Task: estimate the rVV10 result for α-germanium(II) selenide [Pnma] (-0.5% uniaxial strain along [010]).
Answer: elastic strain energy 0.085 meV per atom and uniaxial stress (tension positive) -0.215 GPa

Q: What does r2SCAN give for Ba₄Te₃S [Pm3̄m]?
A: The volume per atom is 41.6 Å^3/atom.

Q: What does r2SCAN give for Hf₄Ru [I4/m]?
A: The electronic density of states near the Fermi level (within about 0.2 eV) is 1.045 states/eV per atom.

Task: estimate the PBEsol result for MgB₂Se₄ [I4/m].
Answer: mean clamped-ion dielectric constant 6.984 and static refractive index n(0) averaged over directions 2.643

Task: estimate the rMS-RPBEl result for ZrTi₂S₃Se₃ [P3m1] (remark: doubtful: it includes the strain energy of another functional's geometry).
Answer: ΔH_f -1.23 eV per atom

Q: What does PBEsol give for HfNbV₂N₄ [P3m1] (remark: doubtful: the average over energy may be far from the value at the Fermi level itself, and can even change the other way)?
A: The electronic density of states near the Fermi level (within about 0.2 eV) is 0.306 states/eV per atom.

Q: What does SevenNet-0 (machine-learned potential) give for GeTiO₄ [Cc] (remark: without LO-TO splitting)?
A: The highest optical phonon frequency at Γ is 983 1/cm.

Q: What does N12 give for barium metaantimonate [Pbam]?
A: The ΔH_f is -1.86 eV per atom.

Task: estimate the r2SCAN result for In2GaAlSb4 [Amm2].
Answer: highest Γ-point phonon frequency of the simulation cell 303.3 1/cm and enthalpy of mixing ΔH_mix from the Amm2 end members In₃AlSb₄ and Ga₃AlSb₄ 6.738 meV per atom

Task: estimate the r²SCAN+rVV10 result for TaAlCo₄ [F4̄3m].
Answer: ΔH_f -0.09 eV per atom

Task: estimate the optB86b-vdW result for TiPt₄Al [Cmmm] (on the lattice of TiCu4Al).
Answer: electronic density of states near the Fermi level (within about 0.2 eV) 0.585 states/eV per atom

Task: estimate the PET-OMat-S (machine-learned potential) result for Pt2Pd2Cd [Immm].
Answer: volume per atom 16.2 Å^3/atom

Task: estimate the GAM result for NaLi₂Nb₃O₆ [Cm].
Answer: calculated E_g 1.55 eV

As measured, MgO (Fm-3m) has a band gap of 7.8 eV (direct).
Task: estimate the PBEsol result for B2 magnesium monoxide.
Answer: calculated lowest direct band-gap energy E_dir 3.482 eV

Task: estimate the r2SCAN result for aluminium diboride [P6/mmm].
Answer: ρ × λ parallel to the c axis 6.830 10⁻¹⁶ Ω m²

Q: What does PBEsol+DMFT give for BaMnSO [P2₁/m]?
A: The largest lasting magnetic moment of any d shell in the paramagnetic regime is 4.739 Bohr magnetons and the largest instantaneous d-electron local moment is 4.766 Bohr magnetons.